Simulation summary

When double perovskite Ba<sub>2</sub>ZnMoO<sub>6</sub> (gap: HSE06, wavelength: 589, thickness: 500) is calculated with an independent-particle absorption spectrum (r²SCAN, shifted to HSE06's gap), the computed offset of the absorption edge above E<sub>g</sub> is 0.24 eV, the refractive index n (λ = 589 nm) is 2.34 and the birefringence Δn at 589 nm is 0.000. When Hg<sub>2</sub>Zn<sub>2</sub>(SO<sub>4</sub>)<sub>3</sub> (C2/c) is calculated with r²SCAN, the ρ<sub>calc</sub> is 5.29 g cm⁻³, the energy relative to competing phases is 31 meV per atom and the atomisation energy per atom is 3.81 eV per atom. We ran r²SCAN on LiNbAs (Pnma) and found that its magnetic moment is 0.00 Bohr magnetons per atom. We ran HSE06 on K2PdH2 (I4/mmm) and found that its computed VBM–CBM gap is 1.51 eV. When Au1 Co2 Na1 O4 (P-6m2, No. 187) is calculated with r²SCAN+U, the ρ<sub>calc</sub> is 8.20 g cm⁻³ and the energy relative to competing phases is 6 meV per atom. We ran r²SCAN+rVV10 on NaCa<sub>3</sub>Ag<sub>2</sub>O<sub>6</sub> (Cm) and found that its magnetic moment is 0.00 Bohr magnetons per atom. When MgNbC<sub>2</sub>O<sub>5</sub> (C2/m) is calculated with r²SCAN+rVV10, the computed direct band gap is 2.42 eV. When YNi<sub>5</sub> (P6/mmm) is calculated with r²SCAN+rVV10, the magnetic moment is 0.31 Bohr magnetons per atom.